DFT results

Task: estimate the anisotropic Eliashberg theory in r2SCAN result for SrPtIn3 (I4mm).
Answer: superconducting transition temperature from anisotropic Eliashberg theory with the r2SCAN functional 0.5 K